Simulation summary

formula	case	theory	remark	¹⁷O quadrupolar coupling constant C_Q [MHz]	EFG asymmetry parameter η
amorphous InGaZnO4 of low density (4.75 g/cm³)	O atom (bonded to 4 Zn; 3.66 Å from the defect) at an O vacancy holding one H (charge -1; as H on metal; the missing O was bonded to 1 In and 3 Zn; nearest metals Zn at 1.7 Å, In at 2.0 Å, Zn at 2.3 Å, Zn at 3.1 Å and Zn at 3.2 Å)	r2SCAN	such values missed their lab check; a learned potential made the glass; it may ionize in a larger cell; metals trap two of the electrons, and in HSE06 such forms are almost never as stable as charge +1	-2.64	0.30